DFT results

BeZnTe$_{2}$ (P3m1, no. 156)
functional: r2SCAN+rVV10
hole mass (harmonic mean over directions): 0.330 m_e

L21 InAg₂Er
functional: r2SCAN
formation energy: -0.40 eV per atom